With PBEsol+D3, we obtain for tetragonal strontium mercury phosphide Sr2HgP2 in I4/mmm a lowest optical phonon frequency at Γ (imaginary shown as negative) of 40.25 cm-1.

With DFT-PBEsol, we obtain for rhombohedral tantalum vanadium nitride TaV2N3 in R32 a lowest optical phonon frequency at Γ (imaginary shown as negative) of 296.5 cm-1.

With PET-OMat-S (machine-learned potential), we obtain for orthorhombic Ta2IrCo5 intermetallic in Amm2 a lowest optical phonon frequency at Γ (imaginary shown as negative) of 84.55 cm-1.

Calculations on tetragonal iron cobalt antimonide FeCo2Sb in I4/mmm (-1.5% biaxial strain in the (001) plane, other dimensions held) with CHGNet 0.3.0 (machine-learned potential) yield a lowest optical phonon frequency at Γ (imaginary shown as negative) of 70.31 cm-1.

Calculations on BiSF in P3m1 with vdW-DF3-opt2 yield a lowest optical phonon frequency at Γ (imaginary shown as negative) of 126.4 cm-1.

Calculations on Y3Ru2In in P4/mmm with DFT-PBEsol yield a lowest optical phonon frequency at Γ (imaginary shown as negative) of 65.59 cm-1.

With DFT-PBEsol, we obtain for cubic scandium iron oxide Sc3FeO in Pm-3m (-0.5% biaxial strain in the (111) plane) a lowest optical phonon frequency at Γ (imaginary shown as negative) of 111.8 cm-1.

With DFT-PBEsol, we obtain for orthorhombic SrCaSb2O4Cl2 in Amm2 a lowest optical phonon frequency at Γ (imaginary shown as negative) of 87.68 cm-1, a direction-averaged optical dielectric constant of 4.354 and a static refractive index n(0) averaged over directions of 2.087.